Formula; System; Method; Result
the second intermediate in the aqueous cleavage of the Si-N bond of Si(CH3)(OH)2-NHSiH3 (a cluster model of SiCN) by F⁻ with NH4⁺; "3 further explicit waters, etchant at 1 mol/L, its parts already together, associative path; at this point: adduct"; ωB97M-V/SMD//B3LYP-D4; "Wiberg bond index (WBI) for the Si-N bond to the departing group 0.36; IAO-derived charge of the silicon center 1.80 e; IAO partial charge of the leaving nitrogen atom -0.94 e; Wiberg bond order of the new Si–F bond 0.50"
second transition state for cleavage of the Si-N bond in the silicon nitride cluster model SiF3-NHSi(NH2)3 by aqueous OH⁻; "3 further explicit waters, etchant at 1 mol/L, associative path; at this point: H transfer"; ωB97M-V/SMD//B3LYP-D4; "Wiberg bond index (WBI) for the Si-N bond to the departing group 0.52; IAO-derived charge of the silicon center 1.98 e; IAO partial charge of the leaving nitrogen atom -1.06 e"